At the HISS level, CrCo$_{4}$Ga$_{3}$ (space group P4/mmm) shows an average DOS within approximately ±0.2 eV of the Fermi level of 0.353 states/eV per atom, a degree of spin polarisation around E$_{F}$ of -36.91 % and a maximum local spin moment of 2.437 μB. According to SG4, Sc$_{2}$Ti$_{2}$Ir$_{3}$ (space group R$\bar{3}$m) (+3% uniaxial strain along [1-100]) has an average DOS within approximately ±0.2 eV of the Fermi level of 0.466 states/eV per atom. According to HSE06 hybrid DFT, ZrMo$_{2}$Se$_{4}$Te$_{2}$ (space group Cm) has an average DOS within approximately ±0.2 eV of the Fermi level of 0.355 states/eV per atom. According to HSE06 hybrid DFT, GdSn$_{3}$ (space group Pm$\bar{3}$m) (remark: not the ground state) has an average DOS within approximately ±0.2 eV of the Fermi level of 0.425 states/eV per atom and a maximum local spin moment of 7.110 μB. According to DFT-LDA, NbMnRhAl (space group F-43m) has an average DOS within approximately ±0.2 eV of the Fermi level of 0.107 states/eV per atom. According to LDA (VWN), Si$_{5}$Ge$_{2}$Sn$_{3}$ (space group Imm2) has an average DOS within approximately ±0.2 eV of the Fermi level of 0.043 states/eV per atom. At the DFT-LDA level, Y2Ga2Ge2N (space group I4/mmm) shows an average DOS within approximately ±0.2 eV of the Fermi level of 0.396 states/eV per atom. At the WC level, MoAg (space group R-3m) shows an average DOS within approximately ±0.2 eV of the Fermi level of 0.751 states/eV per atom and a ⟨v$_{F}$⟩ of 5.949 10⁵ m/s.